Simulation summary

crystal; case; method; remark; ¹¹⁵In isotropic hyperfine coupling constant [MHz]; A_min(¹¹⁵In) (hyperfine principal value of smallest magnitude) [MHz]; ¹¹⁵In A-tensor principal value (middle by absolute value) [MHz]; principal value of A(¹¹⁵In) with the largest magnitude [MHz]
amorphous InGaZnO4; "In atom (neighbours O at 2.15, 2.17, 2.18, 2.21, 2.23 and 2.24 Å; nearest metal Zn at 3.07 Å; 6.02 Å from the defect) at an O vacancy holding one H (charge 0; as H on metal; the missing O was bonded to 2 In, 1 Ga and 1 Zn; nearest metals Ga at 2.1 Å, In at 2.2 Å, Zn at 2.3 Å, In at 2.3 Å and Zn at 3.3 Å)"; LAK on r2SCAN geometries; "not checked against measurements; a learned potential made the glass; the structure isn't a minimum in HSE06; it may ionize in a larger cell; the isotropic part lacks core polarization; this form is never the stable one in HSE06"; 78.0; 77.0; 77.0; 80.0